{"compound": "(10-10)-oriented Rb2NaP surface", "space_group": "P6_3/mmc", "system": "9.1 Å thick film", "method": "DFT-r2SCAN", "valence band maximum below the vacuum level [eV]": 2.1}
{"compound": "ZrPdGe", "space_group": "P21/m", "system": "(010) surface, 5.9 Å film", "method": "r2SCAN+SOC", "calculated bandgap energy [eV]": 0.0}
{"compound": "HfTiSe3Te", "space_group": "Pm", "system": "sheet, 2 layers", "method": "HISS", "remark": "doubtful", "valence band maximum below the vacuum level [eV]": 5.3}
{"compound": "ScTaAl4", "space_group": "F-43m", "system": "neutral vacancy on the Sc sublattice, simulation box of 24 atoms", "method": "DFT-PBEsol", "D(E) averaged from about 0.4 eV below to about 0.4 eV above EF [states/eV per atom]": 0.434}
{"compound": "MnCrAlO4 spinel", "space_group": "Imma", "system": "neutral vacancy on the Mn sublattice, simulation box of 28 atoms", "method": "DFT-r2SCAN", "mean outward displacement of first-shell atoms from the defect site [Å]": 0.082, "maximum host-atom displacement Δr_max [Å]": 0.101}
{"compound": "(100)-oriented BaCu2P2 surface", "space_group": "P4/nmm", "system": "6.3 Å thick film", "method": "r2SCAN+D3(BJ)", "E_surf [J/m²]": 1.0}
{"compound": "Sc6Al2CO", "space_group": "Fm-3m", "system": "Si incorporated on the Al sublattice, 1 out of 8", "method": "PET-OMat-S (machine-learned potential)", "substitution energy E_sub [eV]": -0.2}
{"compound": "ZrRuPdGa", "space_group": "I-4m2", "system": "neutral vacancy on the Ru sublattice, simulation box of 32 atoms", "method": "r2SCAN+SOC", "D(E) averaged from about 0.4 eV below to about 0.4 eV above EF [states/eV per atom]": 0.383}
{"compound": "ordered Ir2Si0.5Ge0.5", "space_group": "Pmn2_1", "method": "DFT-r2SCAN", "mass density [g/cc]": 17.37, "⟨dNN⟩ [Å]": 2.454, "a-axis length [Å]": 4.024, "unit-cell parameter b [Å]": 5.344, "lattice constant c [Å]": 7.730, "average distance from Si to its 7 nearest neighbors [Å]": 2.490}
{"compound": "(010)-oriented Fr2Na3Br5 surface", "space_group": "C2/m", "system": "4.7 Å thick film", "method": "HSE12", "calculated smallest direct gap [eV]": 5.255}
{"compound": "Zr6BI12", "space_group": "R-3", "system": "neutral vacancy on the Zr sublattice, simulation box of 38 atoms", "method": "DFT (LDA)", "D(E) averaged from about 0.4 eV below to about 0.4 eV above EF [states/eV per atom]": 0.204}
{"compound": "Hf4Ag3AuCu16", "space_group": "P-43m", "method": "MACE-MPA-0 (machine-learned potential)", "cell volume per atom [Å³/atom]": 14}
{"compound": "MgRhPdGa", "space_group": "F-43m", "system": "neutral Rh vacancy, 32-atom cell, from the pure elements", "method": "DFT-r2SCAN", "formation energy [eV]": 1.1}
{"compound": "ZnIn2Se2S2", "space_group": "Cmm2", "method": "BLYP", "remark": "doubtful: it includes the strain energy of another functional's geometry", "mixing enthalpy with respect to P-42m ZnIn2Se4 and P-42m ZnIn2S4 [meV atom⁻¹]": 2.192}
{"compound": "CaGa4O7", "space_group": "C2/c", "system": "Rh incorporated on the Ga sublattice (site 2 of 2), 1 out of 8", "method": "WC", "remark": "doubtful: it includes the strain energy of another functional's geometry", "substitution energy E_sub [eV]": 5.3}
{"compound": "(110)-oriented Pt3Zn2 surface", "space_group": "P4/mmm", "system": "4.0 Å thick film", "method": "DFT (LDA)", "remark": "doubtful: it includes the strain energy of another functional's geometry", "E_surf [J/m²]": 2.4}